Computed values

Within r2SCAN meta-GGA, a (01-12) slab of rhombohedral Pt5Al2O4 (platinum aluminum oxide) (R3m) is found to have a surface energy σ of 1.69 J/m^2.